DFT results

When an O atom (neighbours Zn at 2.02 Å (which has 4 O), In at 2.13 Å (5 O), In at 2.14 Å (6 O), In at 2.27 Å (6 O)) in a-InGaZnO₄ (defect-free, melt-quenched sample 2, broadened by 1 eV, energy scale aligned to the experimental peak of ZnO) is calculated with r²SCAN with half a core hole (remark: not checked against measurements; a learned potential made the glass), the O K-edge absorption cross section at the 1st of 5 peaks is 0.92 Mb, the O K-edge XAS peak cross-section (peak 2 of 5) is 0.91 Mb, the absolute height of the 3rd of 5 oxygen K-edge absorption peaks is 1.20 Mb, the O K-edge XAS peak cross-section (peak 4 of 5) is 0.52 Mb and the O K-edge XAS peak cross-section (peak 5 of 5) is 0.40 Mb.